Within r2SCAN ΔSCF, a Ga atom (with a share of the trapped electrons; neighbours O at 1.88, 1.90 and 1.99 Å; nearest metal Zn at 2.34 Å; 4.6 Å from the defect) at interstitial H (charge -1; as a hydroxyl; nearest metals Zn at 2.5 Å, Zn at 2.6 Å, Zn at 3.0 Å, Ga at 3.0 Å and Zn at 3.2 Å) in amorphous Ga-Zn oxide (Ga:Zn = 1:1) (remark: not checked against measurements; a learned potential made the glass; metals trap two of the electrons; without the cell's charged background, about 0.2 eV higher per unit of positive charge) is found to have a Ga 2p binding energy relative to the average for gallium in the defect-free film of -0.66 eV.

Si-H scission in Si(CH3)3-H, a cluster model of hydrogen-rich SiC or SiCO, by OH⁻ in water (plus 3 explicit H2O, etchant conc. 1 M, proceeding associatively) was studied in ωB97M-V/SMD//B3LYP-D4 (remark: this method missed its lab check; in ωB97M-V/SMD it lies below a neighboring minimum, so is no barrier from that side), where its Gibbs energy ΔG of transition state 3 (hydrogen transfer step) with respect to infinitely separated reactants at 25 °C equals 30.8 kJ mol⁻¹.

a bilayer of boron phosphide on WSSe (S-W-Se from the bottom) in AbA Cb stacking (sites lettered from the bottom, anions in capitals, strained to a common lattice) was studied in HSE06-D3(BJ) on r2SCAN+rVV10 geometries (remark: not checked against measurements; sensitive to the layer spacing, which this method didn't relax), where its energy relative to AbA Ba stacking equals -31.83 meV per unit cell.

Within rev-vdW-DF2, the band of the bend of OH bonded to Si (mixed with the Si-O stretch of OH bonded to Si; motion of the slab's own bonds; the lower in wavenumber of 2 such; 2 modes per cell) at the reacting site before the step O-HfCl3* + Me2NNH2 → O-HfCl2(NHNMe2)* + HCl (earlier: HfCl4 binds at O-H and loses Cl as HCl) on α-cristobalite SiO2(101) slab bearing 4.9 single silanols (≡Si-OH) per square nanometer of surface (1.6 nm² per periodic cell) (remark: not checked against measurements; less sure, as it couples to atoms that were held) is found to have an IR intensity per cell with the field normal to the surface of 43 km/mol.

interstitial O in non-crystalline In-Ga oxide of metal ratio In:Ga = 2:1 (at a site where it sits at charge 0 as a peroxide ion, one O bonded to In at 2.18, 2.23 and 2.26 Å, the other O to In at 2.17, 2.43 and 2.56 Å) was studied in DD-PBE0 (remark: a learned potential made the glass; not checked against measurements, and a related check on crystals missed; a single hole may be bound too weakly; one site in one model; a lower form of another sort isn't counted), where its charge-state transition level (−2/−1) under the CBM equals 2.03 eV and its charge-state transition level (−2/−1) referenced to the VBM equals 1.31 eV.

Within r2SCAN, interstitial O atom in the vicinity of the a-Al2O3/a-InGa3Zn2O8 interface (0.8 Å into the amorphous InGa3Zn2O8 from interface 1, bonded to 1 O + 1 Zn at charge +1, bonded to 1 Al + 1 Ga + 1 Zn at charge -2, Fermi level at the VBM of amorphous InGa3Zn2O8, against O2 molecules) (remark: one site in one model; not checked against measurements) is found to have a ΔHf (q = +1) of 0.09 eV and a ΔHf (q = 0) of 0.79 eV.

Within HSE06 on r2SCAN+rVV10 geometries, wurtzite ZnO co-doped with Na (16.7% of cation sites) and Ga (16.7% of cation sites) (zero stress, single Zn32Na8Ga8O48 SQS, homogeneous polarization switching via the nonpolar h-BN-like phase) is found to have a calculated band gap (at the transition state) of 2.2 eV.

Within RPBE on rescaled r2SCAN geometries (VASP), substitutional Ta solute on the Al site at a coherent (111) twin boundary in scandium trialuminide (Al3Sc) (Pm-3m, no. 221) (mirror twin) (remark: not checked against measurements) is found to have a segregation energy at the site closest to the fault plane (negative = bound) of -0.019 eV and a segregation energy at the lowest-energy site near the fault (negative = bound) of -0.059 eV.